| formula | case | method | Ge-N bond distance to the departing ligand in the reactant complex [Å] | total Wiberg-Mayer bond index to the leaving ligand | inverse compliance constant of the breaking bond [N/m] | QTAIM charge of the leaving ligand in the reactant [e] | D_e to unrelaxed fragments [kJ/mol] |
|---|---|---|---|---|---|---|---|
| the gas-phase reaction GeCl4(py) → GeCl4 + pyridine | py: pyridine | PBE0-D3(BJ) | 2.376 | 0.28 | 8 | 0.11 | 85 |
| the gas-phase reaction Ge(NH2)2 → Ge(NH2) + NH2 | - | PBE0-D3(BJ) | 1.824 | 1.10 | 355 | -0.56 | 364 |
| gas-phase reaction GeH3(NEtMe) → GeH3 + NEtMe | - | PBE0-D3(BJ) | 1.836 | 0.88 | 324 | -0.53 | 303 |
| gas-phase reaction GeMe3(NC4H8) → GeMe3 + NC4H8 | NC4H8: pyrrolidino | PBE0-D3(BJ) | 1.848 | 0.83 | 309 | -0.56 | 327 |
| the gas-phase reaction GeCl3(NEtMe) → GeCl3 + NEtMe | - | PBE0-D3(BJ) | 1.795 | 0.90 | 354 | -0.42 | 309 |
| the gas-phase reaction GeCl3(hmds) → GeCl3 + hmds | hmds: bis(trimethylsilyl)amido | PBE0-D3(BJ) | 1.794 | 0.93 | 376 | -0.43 | 387 |
| gas-phase reaction Ge(NEt2)4 → Ge(NEt2)3 + NEt2 | - | PBE0-D3(BJ) | 1.830 | 0.82 | 334 | -0.56 | 330 |
| gas-phase reaction GeCl3(NHMe) → GeCl3 + NHMe | - | PBE0-D3(BJ) | 1.794 | 0.91 | 351 | -0.44 | 329 |
| the gas-phase reaction GeH2(NHMe2) → GeH2 + HNMe2 | - | PBE0-D3(BJ) | 2.140 | 0.53 | 107 | 0.13 | 138 |
| the gas-phase reaction GeF4(NH2Me) → GeF4 + MeNH2 | - | PBE0-D3(BJ) | 2.096 | 0.42 | 102 | 0.19 | 173 |